We ran r2SCAN-D4//ωB97X-D3(BJ) on the product complex of the gas-phase protolysis Mo(N(CH3)2)4 + N2H4 → Mo(N(CH3)2)3(NH2NH) + HN(CH3)2 (singlet) (remark: not checked against measurements) and found that its enthalpy at 298 K relative to the separated reactants is -42.7 kJ/mol.

When the product complex of the gas-phase ligand exchange MoF5 + AlI3 → MoF4I + AlFI2 (doublet) is calculated with PBE0-D3(BJ)//ωB97X-D3(BJ) (remark: not checked against measurements), the enthalpy at 298 K relative to the separated reactants is -178.8 kJ/mol.

When the product complex of the gas-phase ligand exchange In(C2H5)2(CH3) + Zn(C2H5)2 → In(C2H5)3 + Zn(C2H5)(CH3) (singlet) is calculated with ωB97M-V//ωB97X-D3(BJ) (remark: not checked against measurements), the enthalpy at 298 K relative to the separated reactants is -33.6 kJ/mol.

When the reactant complex of the gas-phase protolysis Rh(C2H4)2Cp + CH3C(O)OH → Rh(CH3C(O)O)(C2H4)2 + CpH (singlet state) is calculated with ωB97M-V//ωB97X-D3(BJ) (remark: not checked against measurements), the enthalpy at 298 K relative to the separated reactants is -35.5 kJ/mol.

When the product complex of the gas-phase ligand exchange PtH2(CH3)Cp + AlH3 → PtH3Cp + AlH2(CH3) (singlet state) is calculated with ωB97M-V//ωB97X-D3(BJ) (remark: not checked against measurements), the enthalpy at 298 K relative to the separated reactants is -120.7 kJ/mol.

When an intermediate of the gas-phase ligand exchange Cu(dmap)2 + AlH(CH3)2 → CuH(dmap) + Al(dmap)(CH3)2 (doublet, with both the old and the new bonds; dmap: 1-dimethylamino-2-propoxide) is calculated with r2SCAN-D4//ωB97X-D3(BJ) (remark: not checked against measurements), the enthalpy at 298 K relative to the separated reactants is -180.0 kJ/mol.

We ran PW6B95-D3(BJ)//ωB97X-D3(BJ) on the reactant complex of the gas-phase addition Ta((CH3)3CN)(N(CH3)2)3 + HCl → Ta((CH3)3CNH)(N(CH3)2)3Cl (singlet state) (remark: not checked against measurements) and found that its enthalpy at 298 K relative to the separated reactants is -34.6 kJ/mol.

When the reactant complex of the gas-phase oxidative addition Rh(C2H4)2(acac) + PH3 → RhH(C2H4)2(acac)(PH2) (singlet; acac: acetylacetonate) is calculated with r2SCAN-D4//ωB97X-D3(BJ) (remark: not checked against measurements), the enthalpy at 298 K relative to the separated reactants is -59.4 kJ/mol.